Calculations on the (11-20) surface of ordered In0.5Ga0.5P0.75As0.25 in P3m1 (6.0 Å thick) with HISS yield an EA of 4.19 eV.
Calculations on the (110) surface of Mg2CdN2 in I4/mmm (8.8 Å thick) with HSE03 (remark: doubtful: this k-mesh is coarse for a metal) yield an EA of 3.43 eV.
With mTASK, we obtain for the (110) surface of pyrite-type ZnO2 (5.2 Å thick) an EA of 2.33 eV.
With DFT (r2SCAN), we obtain for the (100) surface of ordered In0.5Al0.5As0.5Sb0.5 in Pmn2_1 (19.5 Å thick) an EA of 3.86 eV.
With hybrid DFT (HSE06), we obtain for the (11-20) surface of NaLuPo2 in R-3m (8.8 Å thick) an EA of 3.10 eV.
Calculations on the (001) surface of BaAgI3 in C2/m (15.2 Å film) with hybrid DFT (HSE06) yield an EA of 2.24 eV.
With r²SCAN+D3(BJ), we obtain for an atomically thin sheet of ordered W0.75Mo0.25S1.75Se0.25 in Pm (1 monolayer) (remark: doubtful) an EA of 3.93 eV.
Calculations on the (010) surface of ScBi2AlO6 in P2_1/c (11.2 Å thick) with HISS yield an EA of 2.77 eV.
Calculations on the (100) surface of Na2TlNbO4 in I-42m (14.7 Å thick) with hybrid DFT (HSE06) yield an EA of 3.12 eV.
Calculations on N substituting for Se (site 3 of 3) in a sheet of In8Te2Se3S3 (1 in 6) with r²SCAN+rVV10 (remark: doubtful) yield an EA of 5.06 eV.
Calculations on the (100) surface of BeCdSe2 in Pmn2_1 (9.7 Å thick) with DFT (r2SCAN) yield an EA of 3.60 eV.
Calculations on an atomically thin sheet of Pt3TiTeSe7 in Cm (1 monolayer) with TASK (remark: doubtful) yield an EA of 4.83 eV.